DFT results

Compound & Functional & Result \\
\hline
the gas-phase ligand exchange Mo((CH3)3CN)2(N(CH3)2)2 + AlH3 → MoH((CH3)3CN)2(N(CH3)2) + AlH2(N(CH3)2) & ωB97X-D3(BJ) (ωB97X-V for some structures) & TS entropy at 298 K and 1 bar relative to separated reactants (singlet pathway, step 2 of 2) -202.7 J/(mol K); ΔZPVE (TS minus isolated reactants, singlet PES, step 2 of 2) 12.3 kJ/mol \\
gas-phase proton-transfer reaction MoO(NH2)2Cl2 + NH3 → MoO(NH2)3Cl + HCl & ωB97X-D3(BJ) & TS entropy at 298 K and 1 bar relative to separated reactants (singlet pathway, step 1 of 2) -155.1 J/(mol K); ΔZPVE (TS minus isolated reactants, singlet PES, step 1 of 2) 7.3 kJ/mol \\